Computed values

ordered Mg0.75Cd0.25S0.25Te0.75 (space group R3m)
functional: PBEsol+D3(BJ)
C33: 56.32 GPa
C44: 9.79 GPa
Voigt-Reuss-Hill Poisson ratio ν_VRH: 0.379
polycrystalline longitudinal sound velocity: 3.748 km/s
speed of sound (shear waves, polycrystal): 1.653 km/s
Debye temperature from elastic constants: 178.7 K

NaCl2 (space group I4/mmm)
functional: r²SCAN
low-frequency dielectric constant: 5.8

Co2C (space group Pnnm)
functional: LDA
average DOS within approximately ±0.2 eV of the Fermi level: 0.943 states/eV per atom

CdCsAs (space group P4/nmm)
functional: r²SCAN
ρ: 5.541 g cm⁻³
mean distance to the closest neighbouring atom: 3.091 Å
a-axis lattice constant: 4.682 Å
unit-cell edge length c: 8.756 Å
mean distance between the cesium site and the 9 closest atoms: 3.785 Å